## orthorhombic holmium orthoaluminate
DD-r2SCANH results
remark: 4f levels left out
excess of the least direct gap over the band gap by DD-r2SCANH: 0.04 eV